PBEsol on rescaled r2SCAN geometries gives argon trapped by the silicon vacancy in TiSi₂ (titanium silicide) (space group Cmcm) (the lowest of the inequivalent Si sites, Ar next to 4 Ti and 8 Si) (remark: not checked against measurements; the lowest interstitial has a host atom off its site, which may take a high barrier to reach; the small cell strains the interstitial, raising its energy; includes the vacancy's move to another kind of site) an interstitial Ar–vacancy binding energy without zero-point correction (positive = attractive) of 4.86 eV and an Ar–vacancy binding energy (relative to interstitial Ar, positive for attraction, with r2SCAN ZPE correction) of 4.87 eV.

r2SCAN+rVV10 on rescaled r2SCAN geometries predicts that Ar trapped at a vacancy of Al in Ti2AlC (space group P63/mmc) (Ar next to 6 Ti and 6 Al) (remark: not checked against measurements) has an interstitial Ar–vacancy binding energy without zero-point correction (positive = attractive) of 3.76 eV and an Ar–vacancy binding energy (relative to interstitial Ar, positive for attraction, with r2SCAN ZPE correction) of 3.77 eV.

RPBE on rescaled r2SCAN geometries gives one argon atom captured by a single vacancy in Ti (space group P6₃/mmc) (Ar next to 12 Ti) (remark: not checked against measurements) an interstitial Ar–vacancy binding energy without zero-point correction (positive = attractive) of 2.78 eV and an Ar–vacancy binding energy (relative to interstitial Ar, positive for attraction, with r2SCAN ZPE correction) of 2.81 eV.